DFT results

When an ordered Sr0.2Ca0.8O(010) slab in C2/m (3.4 Å film) is calculated with HISS, the electron affinity is 1.06 eV. We ran GGA-PBEsol on the neutral Pt vacancy (V_Pt) in lithium platinum fluoride (Li2PtF6) in P42/mnm (36-atom cell) and found that its net spin moment of the cell is 4 μB and its largest spin moment on one atom is 0.480 μB. We ran GGA-PBEsol on the (100) surface plane of rhodium palladium silicide (Rh2PdSi2) in P4/mbm (13.8 Å film) and found that its surface energy is 2.28 J/m². When Mn2ZnAl intermetallic in P4/mmm is calculated with DFT-LDA, the density of states within about 0.4 eV of the Fermi level is 0.749 states/eV per atom, the spin polarisation near the Fermi level is -26.05 % and the largest spin moment on one atom is 2.539 μB. We ran DFT-LDA on a neutral Al-on-Ni antisite defect (Al_Ni) in Co2NiAgAl4 intermetallic in Cmmm (32-atom cell, from the pure elements) (remark: doubtful: it includes the strain energy of another functional's geometry) and found that its formation energy is 1.62 eV. We ran MS0 on the neutral Mg vacancy (V_Mg) in MgPt6Sn intermetallic in P4/mmm (32-atom cell) and found that its density of states within about 0.4 eV of the Fermi level is 0.628 states/eV per atom. We ran vdW-DF on an α-Sr2VO4(100) slab (9.4 Å film) and found that its net magnetic moment is 0.12 μB per atom. We ran GAM on the neutral Ge vacancy (V_Ge) in ruthenium nickel germanide (RuNiGe4) in Fmmm (24-atom cell, from the pure elements) (remark: doubtful: it includes the strain energy of another functional's geometry) and found that its formation energy is 1.89 eV.